DFT results

formula & system & theory & remark & result \\
\hline
the reaction CH2CHCCH* → CH2CHCC* + H* on Mo(321) & - & rev-vdW-DF2 & not checked against measurements & reaction energy with each species adsorbed separately -0.11 eV \\
(2×1) Si(100) with F on every dimer atom, one each & etch step (*Si)2SiF2 → the surface without it + SiF2(g) (SiF2 leaving; once the site has reacted with 1 F2), 1.18 nm² cell & rev-vdW-DF2//r2SCAN+rVV10 & not checked against measurements & reaction energy with the products still adsorbed 2.23 eV \\
Si0.5Ge0.5(100), with OH on each dimer's Si and H on its Ge, on alternate sides of the row & reaction O-H* + SiMe3(NMe2) → O-SiMe3* + HNMe2 (SiMe3(NMe2) = (dimethylamino)trimethylsilane), 1.22 nm² cell & optB88-vdW//r2SCAN+rVV10 & not checked against measurements; one random arrangement of the alloy & ΔEr for forming the adsorbed products from the non-interacting reactants -1.45 eV; overall reaction energy, separated reactants to separated products -1.05 eV; energy required to desorb the gaseous product 0.40 eV \\
AlI₃* dissociation to AlI₂* + I* at the (111) surface of copper & - & RPBE//rev-vdW-DF2 & this method puts whole depositions too far uphill & reaction energy with each species adsorbed separately -0.04 eV \\
amorphous Al2O3 with 7.2 OH per nm² & reaction MoCl5 → MoCl4* + Cl* at a full inhibitor layer of butylsilane (bound by SiH3(nBu) + H* → SiC4H11* + H2; 2.7 per nm²), less one molecule per cell,, 1.11 nm² cell & optB88-vdW//r2SCAN+rVV10 & not checked against measurements; in the adsorbed product the ligand only bridges to the surface; one patch of a glass that a learned potential made; the slab has a lower form & ΔEr for forming the adsorbed products from the non-interacting reactants -1.17 eV \\
SiF₂* dissociation to SiF* + F* at the (0001) surface of ruthenium & - & optB88-vdW//rev-vdW-DF2 & not checked against measurements & reaction energy with each species adsorbed separately 0.61 eV \\
*Al(CH₃)₂Cl₂ → *Al(CH₃)₂Cl + *Cl on theta-CuAl₂(001) (Al-terminated) & - & optB88-vdW//rev-vdW-DF2 & this method puts whole depositions too far uphill & reaction energy with each species adsorbed separately 0.00 eV \\
Si₄O₅N₂ in the amorphous state & reaction Si-N + NH3 → Si-NH2 + H-N of one molecule with one Si-N bond, at one 1.76 Å bond picked as typical, with the attacked Si bonded to 3 O and 1 N, and the leaving N to 3 Si at angles of 111° and 119° to the bond & PBE0-D3(BJ) on r2SCAN+rVV10 geometries & the same calculation in r2SCAN+rVV10 missed its lab check on reaction energies; a learned potential made the glass & overall reaction energy from the free gas molecule and guest-free glass to the product (negative if downhill) 1.54 eV \\
reaction Ti(N(CH3)2)2(C2H5)Cl* → Ti(N(CH3)2)2(C2H4)Cl* + H* on Al-terminated Al3Ti(110) & - & r2SCAN+rVV10//rev-vdW-DF2 & this method puts whole depositions too far uphill & reaction energy with each species adsorbed separately 0.50 eV \\
the reaction SiH2F* → SiHF* + H* on Si-terminated PtSi(011) (axes b < a < c) & - & RPBE//rev-vdW-DF2 & not checked against measurements & reaction energy with each species adsorbed separately -0.24 eV \\
the reaction SiCl4* → SiCl3* + Cl* on Ni-terminated δ-Ni2Si(100) (axes b < a < c) & - & optB88-vdW//rev-vdW-DF2 & not checked against measurements & reaction energy with each species adsorbed separately -1.10 eV \\
Al(C₂H₅)Cl(ads) → Al(C₂H₅)(ads) + Cl(ads) on IrAl(110) with mixed Al/Ir termination & - & RPBE//rev-vdW-DF2 & this method puts whole depositions too far uphill & reaction energy with each species adsorbed separately 0.12 eV \\
reaction Mo(N(CH3)2)2* → Mo(CH3NCH2)(N(CH3)2)* + H* on Si-terminated Mo3Si(110) & - & r2SCAN+rVV10//rev-vdW-DF2 & this method puts whole depositions too far uphill & reaction energy with each species adsorbed separately 0.16 eV \\
Si-rich hydrogenated amorphous silicon nitride (a-SiN:H, 13 at.% H, Si₅₂N₅₆H₁₆ supercell) & reaction Si-N + NH3 → Si-NH2 + H-N of one molecule with one Si-N bond, at one 1.78 Å bond picked for a low transition state, with the attacked Si bonded to 3 N and 1 Si, and the leaving N to 3 Si at angles of 103° and 113° to the bond & PBE0-D3(BJ) on r2SCAN+rVV10 geometries & the same calculation in r2SCAN+rVV10 missed its lab check on reaction energies; the glass is a bond-switching model & overall reaction energy from the free gas molecule and guest-free glass to the product (negative if downhill) -0.35 eV \\
surface step CH₃CH(CH₃)NCHCNC(CH₃)CH₃* + O* → CH₃CH(CH₃)NCHCNC(CH₂)CH₃* + OH* on the (111) face of nickel & - & RPBE//rev-vdW-DF2 & not checked against measurements & reaction energy with each species adsorbed separately 0.77 eV \\
reaction of adsorbed RhCl₃ with adsorbed AlH₂ to form adsorbed AlH₂Cl and RhCl₂ on Rh(111) & - & optB88-vdW//rev-vdW-DF2 & this method puts whole depositions too far uphill; a bond is so stretched that an adsorbate may be little more than its pieces & reaction energy with each species adsorbed separately -0.88 eV \\